Computed values

## PbZn(BO3)2 (P2_1/c, #14)
r2SCAN+rVV10 results
density: 6.39 g/cm³
energy above competing phases: 35 meV/atom
cohesive energy: 5.41 eV/atom

## NpMo6S8 (R-3, #148)
r2SCAN meta-GGA results
density: 6.43 g/cm³
energy above competing phases: -53 meV/atom
cohesive energy: 5.17 eV/atom
states at Fermi level: 0.38 per eV per atom

## La4FeAl3O12 (R-3c)
r2SCAN+U results
density: 6.53 g/cm³
energy above competing phases: 16 meV/atom

## alpha-sodium iridate
r2SCAN meta-GGA results
density: 7.03 g/cm³
energy above competing phases: 8 meV/atom
cohesive energy: 4.34 eV/atom
states at Fermi level: 0.11 per eV per atom

## Sc2HfIr2Au2 (I4/mmm, #139)
r2SCAN meta-GGA results
density: 14.14 g/cm³
cohesive energy: 6.01 eV/atom
states at Fermi level: 0.365 per eV per atom

## Be2GeCN4 (I-4)
r2SCAN meta-GGA results
density: 4.31 g/cm³
energy above competing phases: 168 meV/atom
cohesive energy: 5.28 eV/atom

## ordered K0.5Na0.5F (P6_3/mmc, #194)
r2SCAN+rVV10 results
density: 2.80 g/cm³
energy above competing phases: 42 meV/atom
cohesive energy: 3.89 eV/atom

## SrNdGaO4 (Aem2, #39)
HSEsol results
density: 6.85 g/cm³
energy above competing phases: -2 meV/atom

## HfPtSi (Pnma)
r2SCAN meta-GGA results
density: 13.89 g/cm³
energy above competing phases: -97 meV/atom
cohesive energy: 6.73 eV/atom
states at Fermi level: 0.07 per eV per atom

## Ta3V2B12 (P6/mmm, #191)
r2SCAN meta-GGA results
density: 8.99 g/cm³
cohesive energy: 6.91 eV/atom
states at Fermi level: 0.238 per eV per atom

## Mg19GeSe6S14 (I4/m, #87)
r2SCAN+rVV10 results
density: 3.28 g/cm³
energy above competing phases: 26 meV/atom
cohesive energy: 3.99 eV/atom

## Zr19N20 (R-3m, #166)
r2SCAN meta-GGA results
density: 7.05 g/cm³
energy above competing phases: 58 meV/atom
cohesive energy: 7.10 eV/atom
states at Fermi level: 0.18 per eV per atom

## Y3TiO6 (Ia-3, #206)
r2SCAN+U results
density: 4.90 g/cm³
energy above competing phases: 53 meV/atom

## K4MgS3 (C2/m, #12)
r2SCAN+rVV10 results
density: 1.80 g/cm³
energy above competing phases: 125 meV/atom
cohesive energy: 3.17 eV/atom

## Be27S26 (F-43m, #216)
r2SCAN meta-GGA results
density: 2.33 g/cm³
energy above competing phases: 55 meV/atom
cohesive energy: 4.53 eV/atom

## Mg5In4Ga4Se17 (I-4, #82)
r2SCAN+rVV10 results
density: 4.58 g/cm³
energy above competing phases: 36 meV/atom
cohesive energy: 3.51 eV/atom

## Mg15Ti16OsO48 (R3, #146)
r2SCAN meta-GGA results
density: 4.25 g/cm³
energy above competing phases: 44 meV/atom
cohesive energy: 6.20 eV/atom

## Ag2HgSnTe4 (P-42m)
r2SCAN+rVV10 results
density: 6.51 g/cm³
energy above competing phases: 38 meV/atom
cohesive energy: 2.69 eV/atom
states at Fermi level: 0.09 per eV per atom

## Mg2ZnTe3O12 (P-31m, #162)
r2SCAN meta-GGA results
density: 5.55 g/cm³
energy above competing phases: 70 meV/atom
cohesive energy: 4.08 eV/atom

## Ni29Al5P5 (P4mm)
r2SCAN meta-GGA results
density: 7.61 g/cm³
energy above competing phases: 15 meV/atom
cohesive energy: 4.82 eV/atom
states at Fermi level: 0.37 per eV per atom

## PtZr8As4Te8 (R-3m, #166)
r2SCAN meta-GGA results
density: 7.09 g/cm³
energy above competing phases: 63 meV/atom
cohesive energy: 4.95 eV/atom
states at Fermi level: 0.39 per eV per atom

## ScTaAl2 (P4/mmm, #123)
r2SCAN meta-GGA results
density: 6.55 g/cm³
energy above competing phases: 73 meV/atom
cohesive energy: 5.15 eV/atom
states at Fermi level: 0.37 per eV per atom

## ordered W0.5Mo0.5S2 (P-6m2, #187)
r2SCAN+rVV10 results
density: 6.24 g/cm³
energy above competing phases: 0 meV/atom
cohesive energy: 5.38 eV/atom

## Sr2Sc7Hf2In3C3O2 (Pmm2, #25)
r2SCAN meta-GGA results
density: 5.68 g/cm³
energy above competing phases: 101 meV/atom
cohesive energy: 5.42 eV/atom
states at Fermi level: 0.37 per eV per atom

## ditantalum boride (I4/m, #87)
r2SCAN meta-GGA results
density: 15.20 g/cm³
energy above competing phases: 24 meV/atom
cohesive energy: 7.96 eV/atom
states at Fermi level: 0.45 per eV per atom
measured: Ta2B (I4/mcm): density = 15.24 g/cm³ (X-ray density)

## Li2ZnSiTe4 (I-4, #82)
r2SCAN+rVV10 results
density: 4.45 g/cm³
energy above competing phases: 3 meV/atom
cohesive energy: 3.08 eV/atom

## CsScF4 (P-62m)
r2SCAN meta-GGA results
density: 3.68 g/cm³
energy above competing phases: 14 meV/atom
cohesive energy: 5.26 eV/atom

## Er11Ni8Bi11 (C2)
r2SCAN+rVV10 results
density: 10.95 g/cm³
energy above competing phases: 23 meV/atom
states at Fermi level: 0.10 per eV per atom

## Sr3PbS4 (R-3m, #166)
r2SCAN meta-GGA results
density: 4.53 g/cm³
energy above competing phases: 14 meV/atom
cohesive energy: 4.50 eV/atom

## K2AcF5 (Cmcm, #63)
r2SCAN meta-GGA results
density: 4.38 g/cm³
energy above competing phases: 100 meV/atom
cohesive energy: 4.87 eV/atom

## Tl2OsO5 (P63/m)
DFT (PBEsol) results
density: 8.46 g/cm³
energy above competing phases: -28 meV/atom

## FeOsAl4 (I4_1/amd, #141)
r2SCAN meta-GGA results
density: 7.40 g/cm³
energy above competing phases: 17 meV/atom
cohesive energy: 4.95 eV/atom